Simulation summary

Calculations on a La atom occupying a Ca lattice site (LaCa) in Ca-Pd-Cu-Zn compound CaPdCuZn (#160) (1 in 8) with WC yield a DOS near E$_F$ (about ±0.4 eV) of 0.421 states/eV per atom.
Calculations on a neutral Zn-on-Pd antisite (ZnPd) in Pd-Ni-Zn compound Pd$_2$NiZn (#123) (32-atom cell) with HSE06 yield a DOS near E$_F$ (about ±0.4 eV) of 0.440 states/eV per atom.
With HISS, we obtain for a neutral Sr vacancy (VSr) in Sr-Mg-Ag compound SrMg$_3$Ag$_2$ (#191) (36-atom cell) a DOS near E$_F$ (about ±0.4 eV) of 0.424 states/eV per atom.
Calculations on a Sn atom occupying a Sb lattice site (SnSb) (site 3 of 3) in Mo$_2$Sb$_3$ (molybdenum antimonide) (#12) (1 in 18) with optB88-vdW (remark: doubtful: the average over energy may be far from the value at the Fermi level itself, and can even change the other way) yield a DOS near E$_F$ (about ±0.4 eV) of 0.485 states/eV per atom.
Calculations on a Bi atom occupying a Zr lattice site (BiZr) (site 1 of 4) in HfZr$_4$Se$_7$Te$_3$ (#156) (8.33% Bi) with optB88-vdW (remark: doubtful: the average over energy may be far from the value at the Fermi level itself, and can even change the other way) yield a DOS near E$_F$ (about ±0.4 eV) of 0.237 states/eV per atom.
With HSE06, we obtain for HfNbSe$_3$Te (#6) a DOS near E$_F$ (about ±0.4 eV) of 0.399 states/eV per atom.
Calculations on Sn$_4$SeS$_4$ (#87) with r2SCAN yield a DOS near E$_F$ (about ±0.4 eV) of 0.373 states/eV per atom and a mixing energy relative to Sn$_4$S$_5$ and Sn$_4$Se$_5$ in the I4/m structure of -2.103 meV/atom.
Calculations on La$_3$Y$_2$ScTe$_6$ (lanthanum yttrium scandium telluride) (#2) with PBEsol yield a DOS near E$_F$ (about ±0.4 eV) of 0.659 states/eV per atom.
Calculations on Co$_5$Ge$_3$ (cobalt germanide) (#65) with PBEsol yield a DOS near E$_F$ (about ±0.4 eV) of 0.853 states/eV per atom, a spin polarisation near the Fermi level of -9.54 % and a largest local magnetic moment (spin contribution) of 0.422 μB.
Calculations on a Zr atom occupying a Ti lattice site (ZrTi) in Ti-W-Al compound TiWAl$_6$ (#12) (1 in 6) with r2SCAN yield a DOS near E$_F$ (about ±0.4 eV) of 0.250 states/eV per atom.
With r2SCAN+D3(BJ)-ATM+SOC, we obtain for neutral interstitial He (He$_\text{i}$) in SrCuGe (strontium copper germanide) (#187) (24-atom cell) (remark: doubtful) a DOS near E$_F$ (about ±0.4 eV) of 0.502 states/eV per atom.
Calculations on a Pt atom occupying a Co lattice site (PtCo) (site 1 of 8) in Rh-Co-Ni compound Rh$_5$Co$_8$Ni$_3$ (#156) (4.17% Pt) with AM05 yield a DOS near E$_F$ (about ±0.4 eV) of 1.217 states/eV per atom, a spin polarisation near the Fermi level of -25.85 %, a net μ$_{spin}$ per cell of 49.38 μB and a largest local magnetic moment (spin contribution) of 1.769 μB.